At the r2SCAN+rVV10 level, CuAuAl2Te4 (No. 82) shows an electron effective mass of 0.13 m_0.
At the r2SCAN+rVV10 level, Ca(BF4)2 (No. 148) shows an electron effective mass of 3.90 m_0.
At the r2SCAN+rVV10 level, CdMnIn4S8 (P-4) shows an electron effective mass of 0.26 m_0.
According to r2SCAN+rVV10, C21H30AuF6Sb (No. 146) has an electron effective mass of 3.10 m_0.
According to r2SCAN+U, Mg30MnFeO32 (No. 123) has an electron effective mass of 13.00 m_0.
At the r2SCAN+rVV10 level, K2MgSnPo4 (No. 121) shows an electron effective mass of 0.32 m_0.
At the r2SCAN meta-GGA level, NaZn4P3 (No. 166) shows an electron effective mass of 0.30 m_0.
According to r2SCAN+rVV10, Sr(XeF2)3(PF6)2 (No. 12) has an electron effective mass of 3.90 m_0.
At the r2SCAN+U level, NaCoGaF6 (No. 163) shows an electron effective mass of 14.00 m_0.
According to r2SCAN+rVV10, C12H17N3O3 (No. 2) has an electron effective mass of 5.30 m_0.
According to r2SCAN meta-GGA, BaCe2FeS5 (No. 140) has an electron effective mass of 4.80 m_0.
At the r2SCAN+rVV10 level, Rb3Na2TlBi2 (No. 156) shows an electron effective mass of 0.57 m_0.
At the r2SCAN meta-GGA level, Li2CaSiSe4 (I-42m) shows an electron effective mass of 0.43 m_0.
At the r2SCAN+rVV10 level, Li2IBr·2H2O (No. 25) shows an electron effective mass of 0.39 m_0.
At the r2SCAN meta-GGA level, CdIn2F8 (No. 12) shows an electron effective mass of 0.46 m_0.
According to r2SCAN+rVV10, Tl2Bi2SnS6 (P-31m) has an electron effective mass of 0.47 m_0.
At the r2SCAN meta-GGA level, Gd3SbO7 (No. 63) shows an electron effective mass of 0.62 m_0.
At the r2SCAN+rVV10 level, InGa2Sb3 (No. 9) shows an electron effective mass of 0.03 m_0.
At the r2SCAN+rVV10 level, C13H13N3O5 (No. 2) shows an electron effective mass of 44.00 m_0.
According to r2SCAN+rVV10, ErHBr2 (No. 160) has an electron effective mass of 1.00 m_0.
According to r2SCAN+rVV10, Fr2AgAsI6 (No. 225) has an electron effective mass of 0.19 m_0.
According to r2SCAN+U, Ca2CoHfO6 (No. 14) has an electron effective mass of 2.70 m_0.
According to r2SCAN+U, FeNbF6 (No. 2) has an electron effective mass of 9.60 m_0.
According to r2SCAN meta-GGA, NaAl2O2(PO4) (No. 15) has an electron effective mass of 0.48 m_0.